NaBiS2 [I41/amd], +0.5% uniaxial strain along [110]
functional: PBEsol
average volume per atom: 23 Å³/atom

FeC4O4 [Ibam], +2% uniaxial strain along [100]
functional: r²SCAN+rVV10
average volume per atom: 14 Å³/atom